Calculated properties

| Crystal | System | Method | Remark | Energy relative to the bulk rutile (P42/mnm) phase and free HF at 0 K [meV per cation] | Energy of the crystal that it was cut from relative to the bulk rutile (P42/mnm) phase [meV per cation] |
|---|---|---|---|---|---|
| brookite TiO2(100) (Pbca, free-standing slab, 6 cation layers) | indexed on a 9.2 × 5.4 × 5.1 Å cell, with 3 HF taken up on each face per 28 Å² cell | r2SCAN on r2SCAN+rVV10 geometries | not checked against measurements; these methods wrongly put other TiO2 phases below rutile | -365.8 | -28.7 |